Within HSE06 hybrid DFT, the point defect Cu$_{Ta}$ in ferroelectric lithium metatantalate [R3c, #161] is found to have a shortest Cu–O separation, defect charge +4 of 1.78 angstrom, a magnitude of the Cu displacement from its lattice site for defect charge +4 of 0.88 angstrom, a shortest Cu–O separation, defect charge +3 of 1.79 angstrom, a magnitude of the Cu displacement from its lattice site for defect charge +3 of 0.75 angstrom, a shortest Cu–O separation, defect charge +2 of 1.84 angstrom and a magnitude of the Cu displacement from its lattice site for defect charge +2 of 0.56 angstrom.
Within DD-RSH-CAM, Cu on Y's site in YAG (Y3Al5O12) [Ia-3d] (remark: this charge state isn't settled) is found to have a shortest Cu–O separation, defect charge 0 of 1.91 angstrom, a magnitude of the Cu displacement from its lattice site for defect charge 0 of 0.79 angstrom, a shortest Cu–O separation, defect charge -1 of 1.94 angstrom, a magnitude of the Cu displacement from its lattice site for defect charge -1 of 0.72 angstrom, a shortest Cu–O separation, defect charge -2 of 2.32 angstrom and a magnitude of the Cu displacement from its lattice site for defect charge -2 of 0.05 angstrom.